Simulation summary

According to PBEsol + a wind-force scattering model, a single Pt self-diffusion hop by the vacancy mechanism in PtSi [Pnma] (hop length 2.9 Å, hop vector (0.01, -0.5, -0.38) in units of the lattice vectors a, b, c) (remark: the same calculation in r2SCAN missed its lab check; the crystal distorts easily, so it may depend on the cell; its sign is often wrong in transition metals) has a wind effective charge–resistivity product K for current along the hop direction (negative if the atom is pushed with the electrons) of -282 micro-ohm cm, a wind effective valence–resistivity product K for current parallel to b (negative for momentum transfer that pushes the atom along the electron flow) of -454 micro-ohm cm and an electron-wind coefficient K = Z*_wind ρ for current along c (negative for a push along the electron flow) of -172 micro-ohm cm.

According to HSE06-D3(BJ)//r2SCAN+rVV10, the reaction MoCl5 → MoCl4* + Cl* at a full inhibitor layer of pyrrole (bound by pyrrole + OH* → C4H4N* + H2O; 2.7 per nm²) on amorphous Al2O3 with 7.2 OH per nm² (1.11 nm² cell) (remark: not checked against measurements; one patch of a glass that a learned potential made; the slab has a lower form) has an E(adsorbed products) − E(separated reactants) of -0.70 eV.